Computed values

## MnCo [P4/mmm]
MEAM (force field) results
remark: doubtful: the cell and its end members may not have kept one structure
ΔH_mix from the Fm-3m end members Mn and Co: -95.20 meV atom⁻¹